near-interface N_O plus H in an a-Al2O3/a-In3GaZn2O8 stack, 6.9 Å into the amorphous In3GaZn2O8 from interface 1 by r2SCAN (remark: one site in one model; a metastable level in HSE06; the glass itself may hold the carrier; the same calculation in HSE06 missed its lab check) → transition level above valence band of amorphous In3GaZn2O8 (+1/0) 0.25 eV
Ga on Hf's site near the interface of amorphous HfO2 on amorphous In3GaZn2O8, 0.7 Å into the amorphous HfO2 from interface 2, at a site bonded to 8 O by r2SCAN (remark: one site in one model; the glass itself may hold the carrier; the same calculation in HSE06 missed its lab check) → transition level above valence band of amorphous In3GaZn2O8 (0/-1) 0.34 eV